Simulation summary

α-quartz SiO2(10-10) with 7.6 vicinal silanols per nm², surface O atom (bonded to Si, and to Si of the adsorbate; accepting an H bond from O; 0.2 Å below the adsorbate-free surface's top heavy atom) beside the adsorbed product of the step O-H* + SiMe3(NMe2) → O-SiMe3* + HNMe2, adsorbed at an areal density of 0.76/nm² / HSE06 ΔSCF on r2SCAN+rVV10 geometries (remark: its lab check passed, but had no case like this; the product may have lower forms) / core-level O 1s binding energy (from the vacuum level of the adsorbate-free surface, calibrated to one measured line) 537.75 eV / core-level O 1s binding-energy shift (relative to the substrate's own line) -0.34 eV
HfO₂(1̄11) (monoclinic, hydroxylated, 2.3 terminal OH nm⁻² + 2.3 bridging OH nm⁻²), surface O atom (bonded to Hf, and to Hf of the adsorbate; 0.1 Å above the adsorbate-free surface's top heavy atom) beside the adsorbed product of the step (O)2HfCl2* + H2O → (O)2HfCl(OH)* + HCl (earlier: HfCl4 binds at O-H and loses Cl as HCl, then the grafted group loses Cl as HCl to another O-H), adsorbed at an areal density of 0.76/nm² / HSE06 ΔSCF on r2SCAN+rVV10 geometries (remark: its lab check passed, but had no case like this; the product may have lower forms) / core-level O 1s binding energy (from the vacuum level of the adsorbate-free surface, calibrated to one measured line) 535.09 eV / core-level O 1s binding-energy shift (relative to the substrate's own line) -0.11 eV
hydroxylated α-Al₂O₃(0001) (15.3 bridging OH/nm²), surface O atom (bonded to H and 2 Al, and to Hf of the adsorbate; donating 2 H bonds to O; 0.1 Å above the adsorbate-free surface's top heavy atom; one of 2 alike) beside the adsorbed product of the step O-H* + Hf(NEtMe)4 → O-Hf(NEtMe)3* + HNEtMe, adsorbed at an areal density of 0.73/nm² / r2SCAN ΔSCF on r2SCAN+rVV10 geometries (remark: its lab check passed, but had no case like this; the product may have lower forms) / core-level O 1s binding energy (from the vacuum level of the adsorbate-free surface, calibrated to one measured line) 535.65 eV / core-level O 1s binding-energy shift (relative to the substrate's own line) 1.41 eV / initial-state part of the O 1s shift (relative to the substrate's own line) 1.02 eV / final-state (screening) part of the O 1s shift (relative to the substrate's own line) 0.39 eV
pristine (101̄0)-oriented slab of wurtzite-phase ZnO, surface O atom (bonded to 2 Zn, and to Hf of the adsorbate; 0.1 Å below the adsorbate-free surface's top heavy atom) beside the adsorbed product of the step HfCl3* → HfCl2* + Cl* (earlier: HfCl4 dissociates at its bond to Cl), adsorbed at an areal density of 0.75/nm² / HSE06 ΔSCF on r2SCAN+rVV10 geometries (remark: its lab check passed, but had no case like this; the product may have lower forms) / core-level O 1s binding energy (from the vacuum level of the adsorbate-free surface, calibrated to one measured line) 535.57 eV / core-level O 1s binding-energy shift (relative to the substrate's own line) 0.20 eV